DFT results

formula & space group & system & functional & remark & result \\
\hline
zircon (ZrSiO$_4$) & - & Mn$_{\mathrm{i}}$ defect & hybrid DFT (HSE06) & a lower state may be missing; a charge may not be stable; the carriers may be the host's own; this method missed its lab check & minimum stable charge state -3 e \\
HfZrO4 & P21 & Pt on Zr's site, an ordered alloy & r²SCAN with HSE06 band edges & a further charge may be stable & minimum stable charge state -4 e \\
ordered In$_{0.25}$Al$_{0.75}$P & P-43m & Ru$_{\mathrm{i}}$ defect, alloy with an ordered atomic arrangement & hybrid DFT (HSE06) & a lower state may be missing; a charge may not be stable; this method missed its lab check & minimum stable charge state -2 e \\
orthorhombic Sb$_2$Se$_3$ & Pnma & N$_{\mathrm{Se}}$ defect, 4c site, 3-fold coordinated by antimony, average site–Sb distance 2.87 Å & DD-RSH-CAM & a further charge may be stable; this method missed its lab check & minimum stable charge state -1 e \\
InAlP2 & P-4m2 & Sn on Al's site & hybrid DFT (HSE06) & a lower state may be missing; a charge may not be stable; a further charge may be stable; this method missed its lab check & minimum stable charge state -1 e \\
ferroelectric LiTaO$_3$ & R3c & Ag$_{\mathrm{Ta}}$ defect & hybrid DFT (HSE06) & a further charge may be stable & minimum stable charge state -4 e \\
zinc-blende GaP & F-43m & Rh on Ga's site & DD-RSH-CAM & - & minimum stable charge state -2 e \\
ferroelectric LiNbO$_3$ & - & vanadium substituting for lithium & DD-RSH-CAM & the carriers may be the host's own; a charge may not be stable; a further charge may be stable; this method missed its lab check & minimum stable charge state -2 e \\
cristobalite-like GeSe$_2$ & I-42d & Pb$_{\mathrm{Ge}}$ defect & DD-RSH-CAM & a further charge may be stable & minimum stable charge state -2 e \\
stibnite Sb2S3 & Pnma & Ta on Sb's site, on the 4c site with 5 S neighbours at a mean 2.70 Å & r²SCAN+rVV10 with HSE06 band edges & a lower state may be missing; a charge may not be stable; a further charge may be stable & minimum stable charge state -2 e \\
lithium ad-atom on a single freestanding sheet of 2H-phase MoTe$_2$ & - & - & hybrid DFT (HSE06) & a charge is only barely stable & lowest stable charge state -1 e \\
ordered Mg$_{0.25}$Zn$_{0.75}$Se & P-43m & As$_{\mathrm{i}}$ defect, alloy with an ordered atomic arrangement & r²SCAN with HSE06 band edges & a lower state may be missing; a further charge may be stable & minimum stable charge state -1 e \\
rhombohedral BaTiO$_3$ & - & Ir$_{\mathrm{Ti}}$ defect & hybrid DFT (HSE06) & - & minimum stable charge state -1 e \\
ordered ZnSe$_{0.25}$S$_{0.75}$ & P-43m & Y$_{\mathrm{Zn}}$ defect, alloy with an ordered atomic arrangement & r²SCAN with HSE06 band edges & a charge may not be stable; a further charge may be stable; this method missed its lab check & minimum stable charge state -1 e \\
ordered AlSb$_{0.75}$As$_{0.25}$ & P-43m & P$_{\mathrm{Al}}$ defect, alloy with an ordered atomic arrangement & hybrid DFT (HSE06) & - & minimum stable charge state 0.00 e \\